Simulation summary

At the r²SCAN level, an In-on-Ti substitution in anatase TiO₂ (I4₁/amd) (remark: this charge state isn't settled) shows a minimum In–O interatomic distance in charge state -1 of 2.06 angstrom and an off-center distance of the In dopant, charge state -1 of 0.00 angstrom.

According to r²SCAN, an In-on-Zr substitution in t-ZrO₂ has a minimum In–O interatomic distance in charge state -1 of 2.11 angstrom and an off-center distance of the In dopant, charge state -1 of 0.01 angstrom.

According to r²SCAN, an In-on-Sc substitution in bixbyite Sc₂O₃ (on the 8a site with 6 O neighbours at a mean 2.12 Å) (remark: this charge state isn't settled) has a minimum In–O interatomic distance in charge state +1 of 2.15 angstrom and an off-center distance of the In dopant, charge state +1 of 0.04 angstrom.

At the r²SCAN level, an In-on-Zr substitution in ordered Hf₀.₅Zr₀.₅O₂ (P1̄) (an ordered alloy) shows a minimum In–O interatomic distance in charge state +1 of 2.09 angstrom, an off-center distance of the In dopant, charge state +1 of 0.21 angstrom, a minimum In–O interatomic distance in charge state 0 of 2.11 angstrom, an off-center distance of the In dopant, charge state 0 of 0.12 angstrom, a minimum In–O interatomic distance in charge state -1 of 2.11 angstrom and an off-center distance of the In dopant, charge state -1 of 0.05 angstrom.

According to r²SCAN, an In-on-Zn substitution in inverse spinel SnZn₂O₄ (P4₁22) (on the 4a site with 6 O neighbours at a mean 2.13 Å) has a minimum In–O interatomic distance in charge state +1 of 2.11 angstrom and an off-center distance of the In dopant, charge state +1 of 0.02 angstrom.

At the r²SCAN level, an In-on-Hf substitution in hafnon (HfSiO₄) shows a minimum In–O interatomic distance in charge state 0 of 2.12 angstrom, an off-center distance of the In dopant, charge state 0 of 0.12 angstrom, a minimum In–O interatomic distance in charge state -1 of 2.15 angstrom and an off-center distance of the In dopant, charge state -1 of 0.00 angstrom.

According to DD-RSH-CAM, an In-on-Ba substitution in tetragonal TiBaO₃ (remark: the perfect host is probably unstable at 0 K) has a minimum In–O interatomic distance in charge state +1 of 2.12 angstrom, an off-center distance of the In dopant, charge state +1 of 0.89 angstrom, a minimum In–O interatomic distance in charge state 0 of 2.24 angstrom, an off-center distance of the In dopant, charge state 0 of 0.69 angstrom, a minimum In–O interatomic distance in charge state -1 of 2.64 angstrom and an off-center distance of the In dopant, charge state -1 of 0.20 angstrom.

According to r²SCAN, an In-on-Ta substitution in B-Ta₂O₅ has a minimum In–O interatomic distance in charge state 0 of 2.00 angstrom, an off-center distance of the In dopant, charge state 0 of 0.28 angstrom, a minimum In–O interatomic distance in charge state -1 of 2.07 angstrom, an off-center distance of the In dopant, charge state -1 of 0.08 angstrom, a minimum In–O interatomic distance in charge state -2 of 2.04 angstrom and an off-center distance of the In dopant, charge state -2 of 0.04 angstrom.

At the r²SCAN level, In on W's site in WO3 (P21/c) (remark: this charge state isn't settled) shows a minimum In–O interatomic distance in charge state +1 of 2.03 angstrom, an off-center distance of the In dopant, charge state +1 of 0.40 angstrom, a minimum In–O interatomic distance in charge state 0 of 2.03 angstrom, an off-center distance of the In dopant, charge state 0 of 0.48 angstrom, a minimum In–O interatomic distance in charge state -3 of 2.07 angstrom and an off-center distance of the In dopant, charge state -3 of 0.09 angstrom.

According to DD-RSH-CAM, an In-on-Dy substitution in Dy₂O₃ (Ia3̄) (on the 8a site with 6 O neighbours at a mean 2.28 Å) (remark: this charge state isn't settled) has a minimum In–O interatomic distance in charge state +2 of 2.07 angstrom, an off-center distance of the In dopant, charge state +2 of 0.35 angstrom, a minimum In–O interatomic distance in charge state +1 of 2.12 angstrom, an off-center distance of the In dopant, charge state +1 of 0.14 angstrom, a minimum In–O interatomic distance in charge state 0 of 2.20 angstrom and an off-center distance of the In dopant, charge state 0 of 0.00 angstrom.

At the DD-RSH-CAM level, In on Mg's site in MgAl2O4 spinel (Fd-3m) shows a minimum In–O interatomic distance in charge state +1 of 2.00 angstrom, an off-center distance of the In dopant, charge state +1 of 0.00 angstrom, a minimum In–O interatomic distance in charge state 0 of 2.09 angstrom, an off-center distance of the In dopant, charge state 0 of 0.00 angstrom, a minimum In–O interatomic distance in charge state -1 of 2.20 angstrom and an off-center distance of the In dopant, charge state -1 of 0.01 angstrom.

At the HSE06 level, an In-on-Si substitution in sinoite (Si₂ON₂) shows a minimum In–O interatomic distance in charge state +1 of 1.92 angstrom, an off-center distance of the In dopant, charge state +1 of 0.33 angstrom, a minimum In–O interatomic distance in charge state 0 of 1.94 angstrom, an off-center distance of the In dopant, charge state 0 of 0.35 angstrom, a minimum In–O interatomic distance in charge state -1 of 1.97 angstrom and an off-center distance of the In dopant, charge state -1 of 0.20 angstrom.

According to HSE06, an In-on-Zn substitution in zincite (ZnO) has a minimum In–O interatomic distance in charge state +1 of 2.04 angstrom and an off-center distance of the In dopant, charge state +1 of 0.02 angstrom.